1. Ti_Ga defect near the interface between amorphous Al2O3 and the amorphous InGaZnO4 beneath it, interface 2, depth 0.5 Å into a-InGaZnO4, 5 oxygen neighbors: HSE06 (remark: one site in one model; shallow levels aren't counted) stable charge across the gap of amorphous InGaZnO4 1 e
2. Sn-for-Ga substitution near the interface of a-SiO2 capping a-InGaZnO4 (model 2), interface 1, depth 2.5 Å into a-InGaZnO4, 4 oxygen neighbors: HSE06 (remark: one site in one model; shallow levels aren't counted; includes a wider rearrangement of the stack) stable charge across the gap of amorphous InGaZnO4 1 e